Simulation summary

## Mn24HfSi7O32F16 (space group Cm, #8)
r2SCAN+U results
site magnetic moment (max.): 4.23 μB
saturation magnetisation μ_0M_s: 0.00 T
E(lowest non-FM order) − E(FM): -24 meV per magnetic atom

## Ca7AgV8O16 (space group C2, #5)
r²SCAN results
remark: the magnetic order is undecided
site magnetic moment (max.): 2.16 μB
saturation magnetisation μ_0M_s: 0.03 T
E(lowest non-FM order) − E(FM): -136 meV per magnetic atom